DFT results

Formula, Case, Theory, Remark, QCC C_Q for Zn-67 [MHz], EFG asymmetry parameter η
"a-InGaZnO4 (low density, 5.24 g/cc)", "Zn atom (bonded to 4 O at 1.96 to 2.00 Å), sample 2, generated by quenching, no defect introduced", r2SCAN meta-GGA, such values missed their lab check; a learned potential made the glass, 26.1, 0.48